Simulation summary

Within DFT (r2SCAN), V2SiSe5 (P21/m) is found to have a magnetic moment of 0.5 μB per atom.
Co2MnSiO6 (P-1) was studied in r2SCAN+U (remark: the magnetic order is undecided), where its magnetic moment equals 0.0 μB per atom.